Simulation summary

stannite-type Cu₂HgSnTe₄ by HISS -> atomic volume 30.0 A^3/atom
cubic RbSrMgIn (space group F-43m) by PET-OMat-S (machine-learned potential) -> bulk modulus B 14 GPa
cubic MgVFe₄ (space group F-43m) by DFT (LDA) (remark: doubtful) -> density of states N(E) averaged over approximately E_F ± 0.2 eV 0.897 states/eV per atom, spin polarisation near the Fermi level -8.99 %, highest spin moment of any atom 1.795 μB
tetragonal Ca₄AsSe₂Cl (space group I4/mmm) by DFT (PBEsol) -> atomic volume 25.2 A^3/atom
tetragonal TiCuGa₂ (space group P4/mmm) by BLYP -> density of states N(E) averaged over approximately E_F ± 0.2 eV 0.457 states/eV per atom, mean Fermi speed 4.591 10⁵ m/s
tetragonal YScIn₂N₄ (space group P4mm), ε_biax = +2% in the (001) plane, all other strains zero by DFT (PBEsol) (remark: without LO-TO splitting) -> top zone-centre optical mode 598 cm^-1
KTl3F4 (space group Pm) by mBJ (remark: doubtful) -> m_h* (harmonic average over directions) 1.814 m_e
tetragonal TaPd (space group P4/nmm) by DFT (LDA) -> formation enthalpy -0.38 eV per atom
triclinic Au₄SnGe₃As₄ (space group P1) by DFT (r2SCAN) -> mean nearest-neighbour (NN) distance of germanium for a coordination number of 4 2.501 Å
rhombohedral KInS₂ (space group R-3m) by hybrid DFT (HSE06) -> computed band gap 2.97 eV
orthorhombic Ta₂CSi (space group Pmc2₁) by DFT (PBEsol) -> formation enthalpy -0.21 eV per atom
orthorhombic SrCu₂O₃ (space group Cmmm), 10 GPa by DFT (PBEsol) -> density of states N(E) averaged over approximately E_F ± 0.4 eV 0.294 states/eV per atom, largest normal-mode wavenumber at the simulation cell's Brillouin-zone center 653.7 cm^-1
orthorhombic Ta₂O₅ (space group Pmmn), 20 GPa by hybrid DFT (HSE06) -> maximum first-shell bond length around tantalum 2.145 Å, volume change -7.055 %
tetragonal RuRhPt₄Al₆ (space group I4/mmm) by DFT (PBEsol) -> density of states N(E) averaged over approximately E_F ± 0.4 eV 0.286 states/eV per atom, shear modulus (VRH average) 72.40 GPa, Hill Young's modulus E_H 193.0 GPa, largest normal-mode wavenumber at the simulation cell's Brillouin-zone center 372.4 cm^-1, Poisson's ratio (Hill) 0.333, longitudinal acoustic velocity (polycrystalline average) 5.042 km s⁻¹
trigonal Cd₂Zn₄S₃Se₃ (space group P3m1), (10-10) biaxial strain, ε = +0.5% by hybrid DFT (HSE06) (remark: without LO-TO splitting) -> top zone-centre optical mode 321 cm^-1
monoclinic Cu₄Zr₂Se₃S₃ (space group Cm) by hybrid DFT (HSE06) -> largest normal-mode wavenumber at the simulation cell's Brillouin-zone center 374.5 cm^-1, mixing energy relative to Cu₂ZrS₃ and Cu₂ZrSe₃ in the C2/m structure 8.407 meV per atom
hexagonal CdO (space group P6₃/m) by GW (G0W0 from HSE06) -> computed band gap 1.18 eV; vs measured: CdO (Fm-3m): optical gap 2.29 eV (polycrystal, direct, Burstein-shifted, electron concentration 0.9 to 1.6e20 cm-3, photocurrent quantum yield spectra)
monoclinic Ru₂Co (space group C2/c) by DFT (r2SCAN) -> density of states N(E) averaged over approximately E_F ± 0.2 eV 0.901 states/eV per atom, spin polarisation near the Fermi level -13.26 %, highest spin moment of any atom 1.685 μB, ρ_0λ averaged over transport directions 6.885 10⁻¹⁶ Ω m²
trigonal Mg₂Sc₂S₂Se₃ (space group P-3m1) by HSE06+D3 -> computed lowest direct band-gap energy E_dir 2.753 eV
monoclinic Cs₂WO₂S₂ (space group C2/c), (001) biaxial strain, ε = -1.5% by DFT (PBEsol) -> atomic volume 27.9 A^3/atom
cubic Li₂PtH₆ (space group Fm-3m) by DFT (r2SCAN) (remark: without LO-TO splitting) -> top zone-centre optical mode 2214 cm^-1
tetragonal ScRhAu₂ (space group P4/mmm), ε_[110] = -3%, uniaxial by mBEEF -> density of states N(E) averaged over approximately E_F ± 0.2 eV 0.113 states/eV per atom, uniaxial stress (+ tensile, − compressive) -6.973 GPa
monoclinic Zr₄Pt₄PbGeSn₂ (space group Cm) by optB86b-vdW (remark: doubtful: it includes the strain energy of another functional's geometry) -> mixing energy relative to Zr₂Pt₂GeSn and Zr₂Pt₂PbSn in the R3m structure 3.177 meV per atom
tetragonal WCuPtNi (space group I-4m2) by PET-OMat-S (machine-learned potential) -> bulk modulus B 236 GPa